DFT results

| formula | space group | functional | bulk modulus B [GPa] |
|---|---|---|---|
| Ga1 Ir1 Rh1 Zn1 | #216 | PET-OMat-S (machine-learned potential) | 196 |
| La8Al2Sb2SeS3 | C2/m | MACE-MPA-0 (machine-learned potential) | 56 |
| Br6 Mn1 Sn1 Tl2 | #148 | PET-OMat-S (machine-learned potential) | 21 |
| ZrSnTe4 | Imma | MACE-MPA-0 (machine-learned potential) | 16 |
| Mg2 S4 Se1 Zn3 | #44 | GGA-PBEsol | 67 |
| Li3 Nb1 O4 | #31 | SevenNet-l3i5 (machine-learned potential) | 58 |
| Fe8Co4Si3Ge | P-43m | MACE-MPA-0 (machine-learned potential) | 217 |
| Fe2 Ge1 Si1 | #123 | MACE-MPA-0 (machine-learned potential) | 275 |
| S1 Sc8 Se6 Te5 | #6 | MACE-MPA-0+D3(BJ) (machine-learned potential) | 29 |
| Ga3 Ge1 Ir1 Sc1 Sn1 Y2 | #6 | PET-MAD-S 1.6 (machine-learned potential) | 83 |
| In1 Mg2 Pt1 Sr1 | #107 | PET-OMAD-S (machine-learned potential) | 48 |
| Al2 Rh1 | #225 | GGA-PBEsol | 134 |